LDA predicts that the (010) face of monoclinic PdTiSi2 (#11) (slab thickness = 7.0 Å) (remark: doubtful: it includes the strain energy of another functional's geometry) has a specific surface energy of 1.68 J/m².